Calculated properties

* CoCp2 adsorbed on α-cristobalite SiO2(101) with 4.9 Si-CH3 per nm², not dissociated, surface concentration 0.61E14 cm-2: HSE06-D3//r2SCAN+rVV10 (remark: not checked against measurements) adsorption energy (negative if bound) -0.54 eV
* atomic N on the unpassivated (001) facet of m-HfO2, adsorbate loading of 0.95 per nm²: r2SCAN+rVV10 (remark: not checked against measurements; the surface is metastable, as it has a lower form; a bond of the surface opens) adsorption energy (negative if bound) -2.54 eV, Ead referenced to 0.5 N2 2.25 eV
* SiMeCl3 adsorbed on bare Co(0001), not dissociated, surface concentration 1.19E14 cm-2: rev-vdW-DF2 (remark: the same calculation in r2SCAN+rVV10 missed its lab check; at best metastable, as a reacted form is lower in r2SCAN+rVV10) adsorption energy (negative if bound) -0.47 eV
* HfCp(NMe2)3 adsorbed on bare Mo(110), coverage 0.89 per nm², intact: r2SCAN+rVV10 (remark: this method missed its lab check) adsorption energy (negative if bound) -3.31 eV
* adsorbed SiH3(NiPr2) on Si(111):CH3 with every surface Si site bearing one CH3, not dissociated, surface concentration 0.87E14 cm-2: RPBE-D3//r2SCAN+rVV10 (remark: not checked against measurements) adsorption energy (negative if bound) -0.40 eV
* SO2 adsorbed on TiN(111) terminated by a NH monolayer that continues the N sublattice, not dissociated, surface concentration 1.08E14 cm-2: rev-vdW-DF2 (remark: not checked against measurements; an idealized termination) adsorption energy (negative if bound) -0.69 eV
* SiH2I2 adsorbed on 4H-SiC(0001), with one OH on each top Si atom, coverage 1.02 per nm², intact: ωB97M-V//r2SCAN+rVV10 (remark: not checked against measurements; an idealized termination) adsorption energy (negative if bound) -0.46 eV
* SiMe3(OH) adsorbed on bare α-Al2O3(0001), not dissociated, surface concentration 0.73E14 cm-2: rev-vdW-DF2//r2SCAN+rVV10 (remark: not checked against measurements; at best metastable, as a reacted form is lower in r2SCAN+rVV10) adsorption energy (negative if bound) -1.72 eV